DFT results

KAg2RhCl6 [R-3] / r²SCAN+rVV10 / field gradient Vzz (K): -0.73 ×10²¹ V/m² / field gradient's asymmetry (K): 0.00 / quadrupole coupling size (K): 1.07 MHz / highest NQR line (K): 0.536 MHz / field gradient Vzz (Ag): 4.82 ×10²¹ V/m² / field gradient's asymmetry (Ag): 0.00